Simulation summary

Crystal; Symmetry; Theory; Remark; Maximum site-projected spin moment [μB]
KFeCr2O8; C2/m; PBEsol; not the ground state; 3.735